Simulation summary

DFT (PBEsol) gives TiRuFeGe (F-43m) (+3% strain applied along the [001] axis) a volume of 12.9 Å³/atom.

AM05 predicts that Ta4Nb3 (P6/mmm) ((0001)-plane biaxial strain: -3.6%) has a volume of 17.3 Å³/atom.

hybrid DFT (HSE06) predicts that CaMgRh2N2 (P4/mmm) has a volume of 14.6 Å³/atom.

MS0 predicts that InGaSc2N4 (R3m) has a volume of 14.1 Å³/atom.

optB88-vdW predicts that BaSnSeTe (Pmm2) has a volume of 37.3 Å³/atom.

vdW-DF-cx predicts that CsMgBr3 (P63/mmc) has a volume of 32.2 Å³/atom.

hybrid DFT (HSE06) predicts that Zr4AgGa (I422) (-2.4% strain applied along the [100] axis) has a volume of 20.7 Å³/atom.

hybrid DFT (HSE06) gives Rh10ZnCd (I4/mmm) a volume of 14.0 Å³/atom.

DFT (r2SCAN) gives SrYAuSe3 (Cmcm) a volume of 25.5 Å³/atom.

hybrid DFT (HSE06) predicts that Na2ZnGeTe4 (I-4) has a volume of 34.1 Å³/atom.

DFT-LDA gives Bi2Te2Se (Immm) a volume of 32.0 Å³/atom.

DFT (r2SCAN) gives Co2NiSi3 (C2/m) a volume of 10.9 Å³/atom.